First-principles data

SiH2I2* → SiH2I* + I* on Cl-precovered, Si-terminated tetragonal MoSi2(112) (8.1 Cl/nm²), slab area 1.24 × 10⁻¹⁴ cm² per cell by r2SCAN+rVV10//rev-vdW-DF2 (remark: the same calculation in rev-vdW-DF2 missed its lab check on clean surfaces' barriers; the layer has a lower arrangement that the search missed; the surface itself rearranges; the layer rearranges into a higher form than its reference, and a lower one may exist; may include a further rebuilding of the surface; the barrier may be too low, as DFT didn't follow the whole path) -> energy of the activated complex relative to the reactant in the gas phase 1.95 eV
Ga_Al at the fcc Al Σ9 (221)[1-10] symmetric tilt grain boundary, gallium at an areal density of one atom per 0.48 nm² of interface, tensile loading normal to the interface at 0 K, no transverse strain allowed, 80-site bicrystal with a minimum width of 5.6 Å and interfaces 14 Å apart by RPBE (remark: not checked against measurements; the clean boundary rearranged before its highest stress; too small to tell from the scatter between runs) -> theoretical tensile strength change compared with the solute-free boundary -2.5 %
a-Ga-Zn-O (cation ratio Ga:Zn = 2:1), Ga atom (neighbours O at 1.82, 1.85 and 1.88 Å; nearest metal Ga at 2.91 Å; 1.63 Å from the defect) with the most spin in its sphere at an O vacancy (charge +1; the missing O was bonded to 3 Ga; nearest metals Ga at 1.6 Å, Ga at 2.1 Å, Ga at 2.2 Å, Ga at 3.1 Å and Zn at 3.3 Å) by HSE06 on r2SCAN geometries (remark: not checked against measurements; a learned potential made the glass; this method's Ga and In couplings were 30 to 70% too small in two measured radicals; the isotropic part lacks core polarization; this form is never the stable one in HSE06) -> A_iso(⁶⁹Ga) 2216 MHz, ⁶⁹Ga principal HFCC (smallest in magnitude) 2135 MHz, ⁶⁹Ga hyperfine tensor eigenvalue of second-largest magnitude 2137 MHz, ⁶⁹Ga hyperfine tensor eigenvalue of greatest magnitude 2376 MHz
clean (100) surface of NiO, ligand transfer O* + SF4 → O-SF3* + F*, which hands F to a top Ni atom (originally bonded to 5 O), periodic surface cell, 1.38 nm² in area by HSE06-D3(BJ)//r2SCAN+rVV10 (remark: not checked against measurements; a lower path may exist) -> barrier height measured from the adsorbed state 0.61 eV, ΔE_TS (relative to the separated reactants) -0.23 eV, barrier height for the reverse reaction 0.27 eV, max_(i<j) (E_j − E_i) along the reaction path 0.61 eV
SiO2/Al0.25Ga0.75N (polar faces), N atom (bonded to 1 Al at 1.83 Å and 3 Ga at 1.96 to 2.06 Å; 2.8 Å from the defect's centre; 1.2 Å into the Al0.25Ga0.75N from the interface at the metal face (0001) of Al0.25Ga0.75N) at a Ga dangling bond (backed by three N) with added F (charge 0; 0.2 Å into the Al0.25Ga0.75N from the interface at the metal face (0001) of Al0.25Ga0.75N) in a stack by r2SCAN ΔSCF on HSE06 geometries (remark: atoms' shifts narrowly missed their lab check; one small model of the interface) -> N 1s XPS peak shift towards higher binding energy from the mean peak position inside defect-free Al0.25Ga0.75N 0.47 eV
adsorbed F atom on the Si-terminated (110) surface of Mo3Si carrying 17.7 preadsorbed Si per nm², slab area 1.35 × 10⁻¹⁴ cm² per cell by rev-vdW-DF2 (remark: this method missed its lab check on clean surfaces; the search may have missed a lower arrangement of the layer) -> adsorption energy, with more negative values meaning stronger binding -5.43 eV, change in E_ads with respect to the pristine surface (positive = less strongly bound) -0.33 eV
metathesis reaction Zr(CH3)F3 + Al(CH3)3 → Zr(CH3)2F2 + Al(CH3)2F in the gas phase by ωB97M-V//ωB97X-D3(BJ) (remark: not checked against measurements) -> ΔH_r(T = 298 K) 26.7 kJ/mol, Gibbs free energy change for the reaction at 100 °C and 1 bar 18.4 kJ/mol, Gibbs free energy change for the reaction at 200 °C and 1 bar 16.3 kJ/mol, Gibbs free energy change for the reaction at 300 °C and 1 bar 14.2 kJ/mol, Gibbs free energy change for the reaction at 400 °C and 1 bar 12.2 kJ/mol
gas-phase dissociative ionization e⁻ + Ni(CO)3(NCMe) → Ni(CO)2(NCMe)⁺ (rearranged) + CO + 2 e⁻, NCMe: acetonitrile by PBE0-D3(BJ)//ωB97X-D3(BJ) (remark: not checked against measurements; the double hybrid and the other functionals disagree) -> thermodynamic threshold (T = 0 K) 7.47 eV
a-In-Ga-O (cation ratio In:Ga = 3:1), O atom (bonded to 3 In; 3.73 Å from the defect) at an O vacancy (charge +2; the missing O was bonded to 3 In and 1 Ga; nearest metals In at 2.2 Å, Ga at 2.2 Å, In at 2.3 Å, In at 2.5 Å and In at 3.3 Å) by r2SCAN meta-GGA (remark: such values missed their lab check; a learned potential made the glass; the structure isn't a minimum in HSE06) -> C_Q (e²qQ/h) of ¹⁷O 3.94 MHz, quadrupolar asymmetry 0.55
clean Ni(111) single-crystal surface, ordered monolayer of the alcohol C4H10O (R-OH → RO* + ½ H2, R = butyl) by r2SCAN+rVV10 on rev-vdW-DF2 geometries (remark: not checked against measurements; a small difference, which magnifies errors) -> differential reaction energy per molecule from 3.85 to 4.81 molecules/nm² (negative = favorable) -1.5 eV, differential reaction energy per molecule from 4.81 to 5.50 molecules/nm² (negative = favorable) 0.2 eV
gallium(III) nitride (GaN), pair made of Li substituting for Ga and S substituting for N, charge 0, spin 1/2, about Cs symmetry, nucleus: S with 3 Ga at 2.23 to 2.25 Å and 1 Li at 2.25 Å, part of the defect, 3.19 Å from the atom with the most spin by DD-PBE0 on HSE06 geometries (remark: the isotropic part lacks core polarization) -> A_iso(³³S) 10.2 MHz, b(³³S) [A∥ = a + 2b] 3.75 MHz
I-transfer step from adsorbed SiH2I2 to the Mo(111) surface, SiH2I2* → SiH2I* + I* by rev-vdW-DF2 (remark: this method missed its lab check; it probably has a faster way to split; the saddle is mainly another motion than the bond's breaking; a reactant or product has no intact minimum; further bonds break past the saddle) -> activation energy from the adsorbed reactant 0.01 eV, energy of the activated complex relative to the reactant in the gas phase -1.26 eV